First-principles data

Compound & Symmetry & Case & Functional & Remark & Result \\
\hline
CNH_ad → CN_ad + H_ad on Al-terminated γ-TiAl (110) & - & - & optB88-vdW//rev-vdW-DF2 & the same calculation in rev-vdW-DF2 missed its lab check & activation energy from the adsorbed reactant 1.00 eV \\
alpha-SnO & P4/nmm & interstitial K, in the growth that favours it most, with chemical potentials relative to the elements of -1.5 eV for K & r2SCAN+rVV10 with HSE06 band edges & an unsure finite-size correction; a lower state may be missing; not converged with the cell's size; not checked against measurements & defect formation energy of the +1 charge state for EF at the valence band edge 3.81 eV; defect formation energy E^f for a mid-gap Fermi level 3.95 eV \\
a free-standing (010) film of 6 cation layers cut from monoclinic (P21/c) Hf0.5Zr0.5O2 & - & Hf and Zr in alternate planes, 1×2 cell, bare & r2SCAN+rVV10 & not checked against measurements & magnitude of the in-plane cation off-centering relative to the anions at the slab center 0.050 Å; magnitude of the out-of-plane cation off-centering relative to the anions at the slab center 0.006 Å \\
amorphous In-Ga-O with In:Ga = 1:1 & - & O atom (bonded to 1 In and 2 Ga; 3.78 Å from the defect) at interstitial H (charge +1; as a hydroxyl; nearest metals Ga at 2.4 Å, In at 2.6 Å, Ga at 2.9 Å, In at 3.0 Å and In at 3.2 Å) & r2SCAN meta-GGA & such values missed their lab check; a learned potential made the glass & ¹⁷O quadrupole coupling C_Q (eQV_zz/h) 5.16 MHz; quadrupole asymmetry parameter η 0.33 \\